Q: What does r²SCAN give for Sn2AgNi3Sb (No. 8) (-3% equibiaxial strain in (100))?
A: The N(E) within ~0.2 eV of EF is 0.448 states/eV per atom, the strain energy Es is 15.39 meV/atom and the mean in-plane normal stress in the tension-positive convention is -4.588 GPa.

Task: estimate the r²SCAN result for Zr2CrMnCo2 (Cmcm) (remark: doubtful: it relaxed to a cell whose proportions differ from the given one's by over 8%).
Answer: computed band gap 0.00 eV

Q: What does r²SCAN give for PbGaEu (No. 194)?
A: The spin polarisation in the vicinity of the Fermi level is 93.39 % and the maximum site-projected spin moment is 6.572 μ_B.

Q: What does PBEsol give for AlBSb2 (No. 160) (+1.5% equibiaxial strain in (10-10))?
A: The N(E) within ~0.2 eV of EF is 0.067 states/eV per atom, the strain energy Es is 4.895 meV/atom and the mean in-plane normal stress in the tension-positive convention is 2.192 GPa.

Q: What does rigid-ion Morse (force field) give for MgSiO3 post-perovskite (No. 63) (-1% equibiaxial strain in (001))?
A: The strain energy Es is 2.189 meV/atom and the mean in-plane normal stress in the tension-positive convention is -4.161 GPa.

Q: What does PET-OMat-S (machine-learned potential) give for SrCuMnGe2 (F222) (F222 order) (remark: not the ground state)?
A: The polycrystalline shear wave velocity is 2.554 km/s and the Debye characteristic temperature from elastic data is 313.0 K.

Task: estimate the PBEsol result for MgPb4S5 (No. 79).
Answer: electron effective mass m* 0.22 mₑ

Q: What does r²SCAN give for GaCdSc (No. 187)?
A: The R(589 nm) is 49.70 %, the index of refraction at 589 nm is 3.178, the k (589 nm) is 2.796, the index of refraction at 193 nm is 0.732 and the k (193 nm) is 2.174.

Q: What does PBE+U give for WCoO3F2 (No. 63)?
A: The net spin moment is 0.00 Bohr magnetons per atom.

Task: estimate the PBEsol result for Si5Se5S (No. 8) (at the lattice parameters of Ge5Se5S).
Answer: computed band gap 0.00 eV

Task: estimate the r²SCAN result for NiCdRbCsF6 (No. 216) (ferromagnetic).
Answer: net spin moment 0.20 Bohr magnetons per atom

Task: estimate the r²SCAN result for BaSn2Te3 (P-3m1) (P3m1 order with 33% unlike pairs).
Answer: mean atomic volume 36.3 Å³ per atom

Q: What does PBEsol give for ordered Sr0.5Ca0.5S2 (No. 125)?
A: The elastic modulus C13 is 27.52 GPa, the elastic modulus C33 is 102.3 GPa, the elastic modulus C44 is 32.23 GPa, the median energy of optical excitations is 5.542 eV, the isotropic Poisson ratio (VRH) is 0.252 and the longitudinal acoustic velocity (polycrystalline average) is 5.644 km/s.

Task: estimate the PBEsol result for CdMgSSe (No. 160) (-0.75% [0001] uniaxial strain).
Answer: computed direct band gap 1.194 eV

Q: What does HSE06 give for UBa2Na2O2S4 (No. 2) (+3.6% [001] uniaxial strain, lateral dimensions fixed)?
A: The computed band gap is 2.68 eV.

Q: What does r²SCAN give for Pb2H3I (No. 164)?
A: The density is 7.711 g/cm3, the mean NN distance is 2.474 angstrom, the lattice parameter a is 4.221 angstrom, the unit-cell parameter c is 7.597 angstrom and the I-site bond length averaged over the 14 nearest neighbours is 3.665 angstrom.

Task: estimate the PBEsol+SOC result for Ni2SiSe4 (No. 227).
Answer: N(E) within ~0.4 eV of EF 0.623 states/eV per atom

Q: What does r²SCAN give for Al3AgCd4 (No. 123)?
A: The heat of formation is 0.13 eV per atom.

Q: What does LDA give for Al3Ru (No. 194)?
A: The mean atomic volume is 14.9 Å³ per atom.

Task: estimate the r²SCAN result for Co4Ir2MoNb (No. 38).
Answer: mean atomic volume 12.9 Å³ per atom

Q: What does SevenNet-l3i5 (machine-learned potential) give for V4Ti3Nb2 (No. 164) (remark: doubtful: it relaxed to a cell whose proportions differ from the given one's by over 8%; without LO-TO splitting)?
A: The highest phonon wavenumber at q = 0 (without LO–TO splitting) is 223 cm⁻¹.

Q: What does HSE06+D3(BJ) give for IAtCl2 (No. 2)?
A: The computed band gap is 1.19 eV.

Task: estimate the PBEsol result for PdLaSi2 (No. 63) (+0.75% equibiaxial strain in (001)).
Answer: computed band gap 0.00 eV

Q: What does MN12-SX give for quartz-type GeO2?
A: The computed direct band gap is 5.261 eV.
Measurements on it find a band gap of 6.6 eV (hexagonal, quartz type).